Calculated properties

Compound	Space group	Case	Functional	Result
Na2MnCl4	Pbam	Vac_{Cl}^0 center (4-fold site), periodic cell with 28 atoms	PBE	net μ_spin per cell 19 Bohr magnetons; largest atomic spin magnetic moment 4.558 Bohr magnetons
Ca2Pd3Ge	R-3m	neutral Pd-on-Ge antisite, 24-atom cell, from the pure elements	PBEsol	formation enthalpy 0.56 eV